{"formula": "tetragonal TiTaZn2", "sg": "No. 123", "xc": "DFT-r2SCAN", "wavelength (dip in reflectance) [nm]": 420, "reflectance (dip in reflectance) [%]": 48}
{"formula": "rhombohedral Sc3HfRh4", "sg": "No. 166", "xc": "DFT-r2SCAN", "wavelength (dip in reflectance) [nm]": 420, "reflectance (dip in reflectance) [%]": 30}